[DFT (r2SCAN)] Nb7Fe6B8 (P6/m): g(EF) = 0.31 per eV per atom
[r2SCAN+rVV10 shifted to the HSE06 gap] LiGeBr3 (R3c): direct absorption edge (α = 1 μm⁻¹) = 3.56 eV, calculated energy difference ΔE (absorption onset minus band gap) = 0.06 eV, direct absorption edge (α = 10 μm⁻¹) = 3.99 eV, optical absorption coefficient for vertical transitions at a wavelength of 589 nm = 0.00 per μm, theoretical maximum power conversion efficiency of a 0.5 μm thick solar cell from direct absorption = 1.0 %
[DFT (r2SCAN)] LaAcCrN4 (P21/m): calculated minimum vertical gap between the valence and conduction bands = 2.17 eV, calculated electronic band gap Eg with SOC included = 2.05 eV
[DFT (r2SCAN)] LaPt7Sb2P2 (I4/mmm), Sb-121 Moessbauer spectrometry: Sb Mössbauer shift δ (w.r.t. InSb) = -1.51 mm/s, electric quadrupole interaction parameter eQV_zz for antimony = 7.87 mm/s, antimony electric field gradient (Vzz) = -18.0 ×10²¹ V/m², Sb quadrupolar asymmetry parameter ηQ = 0.00
[DFT (r2SCAN)] HfRh6As4 (P-6m2): σ_abs/V for a small spherical nanoparticle in water at λ = 400–700 nm = 11 μm²/μm³, σ_abs/V for a small spherical nanoparticle in water at λ = 700–1350 nm = 4.7 μm²/μm³
[DFT (r2SCAN)] Rh2NiSb (I4/mmm): unscreened plasma frequency = 3.01 eV, √⟨v_F²⟩ = 2.67 ×10⁵ m/s, λ × ρ0 = 17.8 ×10⁻¹⁶ Ω m², minimum plasma frequency = 2.70 eV, max. plasma freq. = 3.55 eV, ρλ product along the best axis = 15.4 ×10⁻¹⁶ Ω m²
[DFT (r2SCAN)] MnAu6Ga (C2/m): m(Mn) = 4.33 μB
[DFT (r2SCAN)] Ba2MgAu2 (Ibam): g(EF) = 0.51 per eV per atom
[DFT (r2SCAN)] Pt2InGa (P21/m): indium electric field gradient (Vzz) = -8.61 ×10²¹ V/m², In quadrupolar asymmetry parameter ηQ = 0.97, magnitude of e²qQ/h at the In site = 161 MHz, highest ν_NQR(In) = 24.6 MHz, gallium electric field gradient (Vzz) = -5.01 ×10²¹ V/m², Ga quadrupolar asymmetry parameter ηQ = 0.18
[hybrid DFT (HSE06)] La4SnGeTe2 (P2/m): calculated energy band gap = 0.00 eV
[r2SCAN+rVV10] Ba8NiCu2 (C2/m): volume per atom = 48.0 Å³ per atom
[DFT (r2SCAN)] HfPtZn2 (Cmcm): g(EF) = 0.52 per eV per atom
[r2SCAN+rVV10] Na3PuCl8 (P2): calculated energy band gap = 0.94 eV
[DFT (r2SCAN)] Rh4ZnIn3 (P4/mmm): real part of the dielectric function at 633 nm = 0.45, absorptive part ε2 of the complex permittivity for 633 nm light = 19
[DFT (r2SCAN)] Mg6Rh2Pt (P42/mnm): σ_abs/V for a small spherical nanoparticle in water at λ = 400–700 nm = 21 μm²/μm³, σ_abs/V for a small spherical nanoparticle in water at λ = 700–1350 nm = 5.7 μm²/μm³
[DFT (r2SCAN)] Sr3Y3ScS8 (R-3m): formation energy = -2.36 eV per atom
[r2SCAN shifted to the HSE06 gap+SOC] BaBiCuSe3 (P21/m): calculated energy difference ΔE (absorption onset minus band gap) = 0.27 eV, direct absorption edge (α = 10 μm⁻¹) = 2.22 eV, optical absorption coefficient for vertical transitions at a wavelength of 589 nm = 8.3 per μm, theoretical maximum power conversion efficiency of a 0.5 μm thick solar cell from direct absorption = 24.3 %
[DFT (r2SCAN)] MgPd14In (P4/mmm): elastic modulus c11 = 247 GPa, elastic modulus c12 = 108 GPa, elastic modulus c13 = 152 GPa, elastic modulus c33 = 202 GPa, elastic modulus c44 = 74.4 GPa, elastic modulus c66 = 27.5 GPa
[r2SCAN+rVV10] CaLaAuTe3 (Cmcm): formation energy = -1.38 eV per atom
[DFT (r2SCAN)] Ba2PtAg (P21/m): elastic modulus c11 = 47.8 GPa, elastic modulus c12 = 26.6 GPa, elastic modulus c13 = 21.0 GPa, elastic modulus c22 = 53.9 GPa, elastic modulus c23 = 29.4 GPa, elastic modulus c33 = 52.4 GPa
[r2SCAN+rVV10] C6H6N4O3Pb (P-1): hole effective mass at 3° from the c axis = 3.2 m_0, effective mass of holes in a direction inclined at 17° to [110] = 4.6 m_0, effective mass of holes in a direction inclined at 14° to [1−10] = 9.5 m_0
[DFT (r2SCAN)] Tl2TiTe3O12 (C2): formation energy = -1.44 eV per atom
[r2SCAN+U+rVV10] RbHgFe2Cl8 (C2/m): number of electrons in occupied 4p states per Rb atom = 6.0, centre of gravity of the occupied Rb 4p states with respect to the top of the valence band = -10.28 eV, number of electrons in occupied 5d states per Hg atom = 10, centre of gravity of the occupied Hg 5d states with respect to the top of the valence band = -5.94 eV, number of electrons in occupied 3d states per Fe atom = 5.9, centre of gravity of the occupied Fe 3d states with respect to the top of the valence band = -6.65 eV
[r2SCAN+rVV10] La8P3S5 (R-3m): real part of the dielectric function at 633 nm = 2.1, absorptive part ε2 of the complex permittivity for 633 nm light = 1.1